First-principles data

| Compound | System | Method | Remark | Calculated mean energy of the lowest minority-spin Ge p level in the gap (above the valence band edge) [eV] | Calculated bottom of the lowest minority-spin Ge p level in the gap (above the valence band edge) [eV] | Calculated top of the lowest minority-spin Ge p level in the gap (above the valence band edge) [eV] | Filling of the lowest minority-spin Ge p level in the gap [%] | Share on Ge of the lowest minority-spin Ge p level in the gap [%] |
|---|---|---|---|---|---|---|---|---|
| GaN (P63mc) at a doping level of 1.2×10²¹ cm⁻³ (2.78% substitution of N by Ge) | regularly spaced neutral dopants, constrained to the pristine r2SCAN cell, no SO coupling | HSE06 on r²SCAN geometries | not checked against measurements | 1.14 | 0.98 | 1.25 | 100 | 32 |